Formula & Space group & System & Functional & Remark & Result \\
\hline
bare TiN(100) & - & pentanenitrile adsorbed, 1.16 nm² cell, gas at 10 Pa & transition-state theory on rev-vdW-DF2//r2SCAN+rVV10 & not checked against measurements & log10 of the equilibrium fractional coverage of the molecular (non-dissociated) precursor state at 250 °C, ignoring its reactions -5.2 \\
zinc blende InP & - & Sn substituting for In (Sn$_\text{In}$), +1 charge state, 1 × 10²⁰ defects per cm³, excluding phonon scattering by free carriers & r2SCAN + T-matrix and Boltzmann transport & this method missed its lab check on dopants that give free carriers; the defect's scattering is probably a little low & phonon thermal conductivity at 300 K with defect-induced force-constant changes but no mass difference 51.9 W/m-K \\
amorphous gallium zinc oxide with an atomic Ga:Zn ratio of 2:1 & - & Zn atom (bonded to 4 O; 2.60 Å from the defect) at interstitial H (charge -1; as a hydroxyl; nearest metals Zn at 2.6 Å, Zn at 2.6 Å, Zn at 2.6 Å, Zn at 2.7 Å and Zn at 2.7 Å) & r2SCAN meta-GGA & not checked against measurements; a learned potential made the glass; metals trap two of the electrons, and in HSE06 such forms are almost never as stable as charge +1; includes a lasting rearrangement of the glass; without the cell's charged background, about 0.2 eV higher per unit of positive charge; with the core hole its sign may differ & initial-state ΔBE(Zn 1s) vs. the Zn mean in the defect-free film 0.16 eV; initial-state Zn 1s core-level binding energy shift relative to the same atom in the defect-free structure 0.18 eV \\
wurtzite GaN & P63mc & Sb on Ga's site, net spin 0 μB at charge +2 and 1 μB at charge +1 & r2SCAN + one-dimensional multiphonon theory with HSE06 coupling & from an extrapolated curve; near or past the s-wave limit, so it only shows fast capture; such values missed their lab check badly, and real capture can be far faster & direct multiphonon-emission cross section for conduction-band electron capture at 300 K, q = +2 2.8e-12 cm² \\
gaseous WOF & - & name: fluorooxotungsten & binary-encounter-Bethe (BEB) theory on Hartree-Fock orbitals with an ωB97M-V threshold & not checked against measurements; Hartree-Fock's electronic state may differ from DFT's & peak electron-impact TICS 6.62 Å²; electron energy at which the ionization cross section peaks 91 eV \\
zinc-blende AlAs & F-43m & W on Al's site, charge +1, 2 unpaired electrons, no free-carrier scattering, 1e20 defects/cm³ & PBEsol (partly with r2SCAN force constants) + T-matrix and Boltzmann transport & the same calculation in r2SCAN missed its lab check on dopants that give free carriers; the defect's scattering is probably a little low; leaves out scattering by the defect's spin or reorientation & phonon thermal conductivity degradation (T = 300 K) 65 %; thermal resistivity increment ΔW (300 K) 27 m K/kW \\
bond-breaking step that turns adsorbed AlFI$_{2}$ into adsorbed AlI$_{2}$ plus fluorine adatom on Al/Rh-terminated RhAl(110) & - & - & harmonic transition-state theory on r2SCAN+rVV10//rev-vdW-DF2 & the same calculation in rev-vdW-DF2 missed its lab check on barriers; only an estimate, as no saddle converged & base-10 logarithm of the reactive sticking coefficient at 300 °C 0.0 \\
gas-phase reaction Al(CH3CH(CH2)CH3)2(MeCp) → AlH(CH3CH(CH2)CH3)(MeCp) + CH3C(CH2)CH3 & - & - & ωB97M(2)//PBE0-D3(BJ) & the same calculation in ωB97M-V missed its lab check & heat of reaction, ΔH, at 298 K 101.9 kJ/mol \\
gaseous GeOF & - & name: fluorooxogermanium & binary-encounter-Bethe (BEB) theory on Hartree-Fock orbitals with an ωB97M-V threshold & not checked against measurements; its ionization threshold is unsure & total electron-impact ionization cross section at 12 eV 0.0832 Å²; total electron-impact ionization cross section at 15 eV 0.415 Å²; total electron-impact ionization cross section at 20 eV 1.21 Å²; total electron-impact ionization cross section at 30 eV 2.77 Å²; total electron-impact ionization cross section at 50 eV 4.24 Å²; total electron-impact ionization cross section at 70 eV 4.74 Å² \\
H segregant at the Σ11 (113)[1$\bar{1}$0] STGB in fcc Cu & - & energetically preferred site, 0.85 nm² of boundary area per solute atom & r2SCAN meta-GGA & - & d$_{min}$(H-Cu) at the H solute 1.78 Å; Bader charge of the H solute -0.28 e; Voronoi volume of the H solute 7.0 Å³ \\
the reaction NbF5* + SiH3* → NbF4* + SiH3F* on Si-terminated NbSi2(10-12) & - & - & rev-vdW-DF2 & the saddle is only one stage's, and another may be higher; a lower path, on which other bonds change too, may exist; DFT didn't follow the whole path & d(Nb–F) at the transition state for the bond being cleaved 2.03 Å; d(F–Si) at the transition state for the incipient bond 2.12 Å; magnitude of the imaginary frequency at the transition state in the rigid-slab approximation 129 cm⁻¹; net Bader charge on the adsorbate in the activated complex -1.05 e; ZPE(TS) − ZPE(reactant state) 0.01 eV \\
InGaZnO$_{4}$ in the amorphous state & - & O atom (bonded to 1 Ga and 3 Zn; 2.67 Å from the defect) at an O vacancy holding two H (charge +2; as one H on metal and a hydroxyl; the missing O was bonded to 3 In and 1 Zn; nearest metals In at 1.8 Å, Zn at 2.0 Å, In at 2.4 Å, In at 2.6 Å and Ga at 3.5 Å) & LAK on r2SCAN geometries & such values missed their lab check; a learned potential made the glass; includes a lasting rearrangement of the glass & ¹⁷O C_Q -3.65 MHz \\